Computed values

* Ba2SnBiSb (barium tin bismuth antimonide) [Pmmn]: r2SCAN+rVV10 states at the Fermi level per eV per atom of its element (Sb 5p) 0.30
* intermetallic Mg7Zn [I4/mmm]: r²SCAN states at the Fermi level per eV per atom of its element (Zn 3d) 0.005